Compound; Space group; Functional; Remark; ΔHf [eV atom⁻¹]; observed
rhombohedral CaZn2SeO6; R3; r2SCAN+D3(BJ); -; -1.61; -
rhombohedral CdAl4Sb4Te; R3m; PBEsol; -; -0.17; -
cubic Sc4Sb3As; Pm-3m; PBEsol; -; -1.04; -
tetragonal Cu3Si; P4/mmm; LDA; doubtful: it includes the strain energy of another functional's geometry; -0.09; Cu3Si (phase not stated): formation enthalpy = -13.6 kJ/mol, or -0.0352 eV/atom
rhombohedral ScCuGa2; R-3m; HSE06; doubtful: it includes the strain energy of another functional's geometry; -0.43; -
ScInAlN3; P-3m1; MS0; doubtful: it includes the strain energy of another functional's geometry; -0.95; -
orthorhombic TlCu2Bi; Pmmn; N12; -; 0.16; -
Ir2Si; P-62m; HSE06; -; -0.44; -